## Tl3GeTe3 in R-3, temperature: 600, bands: hse06, doping: 19
Boltzmann transport with scattering in proportion to the density of states (r2SCAN's bands fitted to HSE06's, with spin-orbit coupling) results
thermoelectric power for 10¹⁹ electrons/cm³ at 600 K in the DOS scattering model: -367 uV/K
p-type Seebeck coefficient S (10¹⁹ cm⁻³, 600 K, DOS-proportional scattering): 457 uV/K

## BaFe2N2 in Pmmn
r2SCAN results
atomic volume: 16 Å³/atom

## GaIn2O4 in Fd-3m
r2SCAN+rVV10 results
atomic volume: 13 Å³/atom

## OsPtAl2 in P4/mmm, (001) surface
r2SCAN results
γ_surf: 2.5 J/m2

## AlN (aluminum nitride) in Fm-3m
HSE06 results
calculated energy band gap: 6.1 eV
expt.: AlN (phase not stated): band gap 6.2 eV (extrapolated to 0 K, Varshni fit)

## BeGa2GeN4 in I-4
r2SCAN results
modulus of rigidity: 131 GPa
elastic modulus (E): 324 GPa

## Cd2Se3Zn in Imm2
AMSET without the carriers' screening of phonons (r2SCAN's bands fitted to HSE06's, with spin-orbit coupling) results
polar optical phonon (POP) fraction of intrinsic hole scattering at 900 K: 94 %
ratio of the maximum p-type power factor along the best axis to the worst-axis power factor at the same carrier concentration (AMSET, 900 K): 1.3
AMSET best-axis power factor S²σ at optimal hole doping at 900 K: 15.0 μW/(cm K²)
AMSET electrical conductivity at 900 K for a hole concentration of 10¹⁹ cm⁻³: 11 S/cm
hole mobility at p = 10¹⁹ cm⁻³ and 900 K (AMSET): 7 cm²/(V s)

## As2Mg in P41212
r2SCAN+rVV10 results
calculated energy band gap: 1.4 eV